Compound	System	Theory	Remark	q_max (stable charge states) [e]
2H-tungsten disulfide	antimony on the tungsten site	r2SCAN+rVV10 with HSE06 band edges	this method missed its lab check	0.00